crystal  symmetry  system  theory  EA [eV]
As2 Li4 Sr1  R3̄m, rhombohedral  (112̄0) face, 4.4-Å-thick slab  HISS  2.1
AgPb2ClBr4  C2/m  (100) surface, 17.8 Å film  HSE06  4.1
As2 Zn1  P4₃2₁2, tetragonal  (001) face, 4.8-Å-thick slab  SCAN+rVV10  3.6
Pb4 Se5 Sn1  C2/m, monoclinic  (100) face, 18.6-Å-thick slab  HSE06  3.8